* amorphous Si3N4 with 4.3 NH2 and 4.3 NH per 100 Å² of surface, WF6 adsorbed, 1.16 nm² cell: r²SCAN+rVV10 (remark: one patch of a glass that a learned potential made; the adsorbed molecule has a nearly broken bond; the slab has a lower form) shortest F–Si distance between the molecule and the surface (F in the molecule, Si in the surface) 1.81 angstrom, shortest W–N distance between the molecule and the surface (W in the molecule, N in the surface) 2.18 angstrom, shortest F–H distance between the molecule and the surface (F in the molecule, H in the surface) 2.08 angstrom, maximum W-F bond strain in the molecule on adsorption 23 %, net Bader charge on the adsorbed molecule -0.63 e